DFT results

N on O's site near the interface of amorphous SiO<sub>2</sub> on amorphous InGaZnO<sub>4</sub> (model 2) (3.5 Å into the amorphous InGaZnO4 from interface 1) was studied in HSE (remark: one site in one model; the glass itself may hold the carrier; the defect moves or rebonds away from this site; includes a wider rearrangement of the stack; an unsure charge correction; this method missed its lab check), where its (+7/+5) charge transition level above the VBM of amorphous InGaZnO<sub>4</sub> equals 0.09 eV.